First-principles data

We ran DFT (LDA) on Ge1 O4 Si1 (Cmmm) (remark: doubtful: it includes the strain energy of another functional's geometry) and found that its ΔE relative to the P-421m configuration is 4.806 meV/atom.